Calculated properties

CoF$_2$ (110), reaction Co* + F* + Hacac(g) → Co(acac)* + HF(g) at a top Co atom (originally bonded to 5 F), simulation cell with a 1.25 nm² cross-section parallel to the surface by HSE06-D3(BJ)//r2SCAN+rVV10 (remark: not checked against measurements) → ligand uptake energy (negative = exothermic) -0.56 eV
an N vacancy near the interface of Al2O3 on Al0.25Ga0.75N(0001), 6.1 Å into the Al0.25Ga0.75N from interface 2, the N face, (000-1), of Al0.25Ga0.75N against Al2O3, at a site bonded to 1 Al + 3 Ga by TASK (remark: one site in one model; the same calculation in HSE06 missed its lab check) → +3/+1 CTL relative to the Al$_{0.25}$Ga$_{0.75}$N VBM 0.13 eV, +1/0 CTL relative to the Al$_{0.25}$Ga$_{0.75}$N VBM 2.85 eV, 0/-1 CTL relative to the Al$_{0.25}$Ga$_{0.75}$N VBM 3.08 eV
W on Zn's site with added H near the interface of amorphous HfO2 on amorphous InGaZn4O7, 0.3 Å into the amorphous HfO2 from interface 1 by HISS (remark: one site in one model; one charge is only metastable; the glass itself may hold the carrier; includes a wider rearrangement of the stack; the same calculation in HSE06 missed its lab check) → ε(+3/+2) − E$_{VBM}$, a-InGaZn$_4$O$_7$ 3.68 eV
cubic Y$_2$O$_3$ [Ia$\bar{3}$, #206], Hf–H defect pair ($\mathrm{Hf_{Y}}$–$\mathrm{H_{i}}$), charge -1, spin 1/2, on the Y site with 6 O at a mean 2.28 Å, about C1 symmetry, nucleus: Y with 6 O at 2.27 to 2.36 Å, 3.81 Å from the atom with the most spin by hybrid DFT (HSE06) (remark: hardly checked against measurements for such a metal; the orbital term is left out, and may be large; the isotropic part lacks core polarization) → smallest-magnitude principal value of the ⁸⁹Y hyperfine tensor -29.3 MHz, intermediate-magnitude principal value of the ⁸⁹Y hyperfine tensor -29.4 MHz, largest-magnitude principal value of the ⁸⁹Y hyperfine tensor -33.8 MHz
AlH(iPr-amd) adsorbed on Al/Cu-terminated θ-CuAl2(101), iPr-amd: N,N'-diisopropylacetamidinate by rev-vdW-DF2 (remark: this method missed its lab check) → formation energy taking Al(s), CH$_4$(g), NH$_3$(g) and H$_2$(g) as the reference states 4.77 eV
bare Mo(110) surface, ordered monolayer of the thiol C11H25NS (R-SH → RS* + ½ H2, R = 11-aminoundecyl) by optB88-vdW on rev-vdW-DF2 geometries (remark: not checked against measurements; a small difference, which magnifies errors) → ΔE per added molecule (3.58 → 4.09 molecules/nm², ΔE < 0 favorable) -3.4 eV, ΔE per added molecule (4.09 → 4.77 molecules/nm², ΔE < 0 favorable) -3.6 eV
monoclinic ZrO$_2$, substitutional Ba on the Zr site (BaZr), net spin moment: 1 μB for charge +1, 0 μB for charge 0 by DFT (r2SCAN) (remark: the same atoms are lower as another defect; from an extrapolated curve; such values missed their lab check) → E$_{rel}$ (q = +1, from the q = 0 geometry) 0.78 eV, HR factor, q = +1, starting at the q = 0 geometry 20
reactant complex of the gas-phase protolysis Rh(hfac)(CO)2 + HN(CH3)2 → Rh(N(CH3)2)(CO)2 + Hhfac, singlet; Hhfac: hexafluoroacetylacetone (enol), hfac: hexafluoroacetylacetonate by ωB97X-D3(BJ) → H–O distance (bond formed in the reaction) 2.17 angstrom, bond order (Mayer) of the H–O bond formed on going from reactants to products 0.03
Ir(CH$_2$CHCH$_2$)$_3$ adsorbed on NH-precovered Ir(111) with 5.6 NH per nm², 1.61 nm² of surface per periodic cell by rev-vdW-DF2 (remark: this method missed its lab check on clean surfaces; the layer has a lower arrangement that the search missed; the search may have missed a lower arrangement of the layer) → chemisorption or physisorption energy (negative if bound) -0.77 eV
InGaZnO$_4$ (amorphous, quench rate = 3 K/ps), Zn atom (bonded to 4 O; to 5 O without the defect; 2.21 Å from the defect) at an O vacancy holding two H (charge 0; as two H on metals; the missing O was bonded to 2 In and 2 Zn; nearest metals In at 2.0 Å, Zn at 2.0 Å, Zn at 2.2 Å, In at 2.7 Å and Ga at 3.3 Å) by DFT (r2SCAN) (remark: such values missed their lab check; a learned potential made the glass) → ⁶⁷Zn quadrupolar coupling constant C_Q 27.8 MHz, asymmetry parameter of the nuclear quadrupole interaction 0.03
a-InGaO (In:Ga = 1:2), O atom (bonded to 1 In and 2 Ga; to 2 In and 1 Ga without the defect; 2.67 Å from the defect) at interstitial H (charge -1; as H on metal; nearest metals Ga at 1.8 Å, In at 2.1 Å, In at 2.4 Å, In at 3.3 Å and Ga at 3.5 Å) by DFT (r2SCAN) (remark: not checked against measurements; a learned potential made the glass; usually not the lowest form at this charge; includes a lasting rearrangement of the glass; without the cell's charged background, about 0.2 eV higher per unit of positive charge; with the core hole its sign may differ) → initial-state oxygen 1s core-electron binding energy minus its mean value in the film without defects -0.41 eV, initial-state chemical shift of the O 1s XPS binding energy from the same atom's defect-free value 0.10 eV
Al$_2$O$_3$ on InGaZn$_4$O$_7$ (both amorphous), added N atom (bonded to 1 Zn at 1.93 Å, 1 Ga at 1.94 Å and 2 Al at 1.95 to 2.03 Å; 1.2 Å into the amorphous Al2O3 from the interface) at an O vacancy with 2 N in place of 2 O beside it (charge 0; 1.3 Å into the amorphous Al2O3 from the interface) in a stack by HSE06 ΔSCF (remark: atoms' shifts narrowly missed their lab check; one small model of the interface; includes a wider rearrangement of the stack; atoms move off their sites) → core-level N 1s binding energy (on a scale that puts the mean O 1s line of the amorphous Al2O3 at 531 eV, calibrated to one measured line of each element) 396.63 eV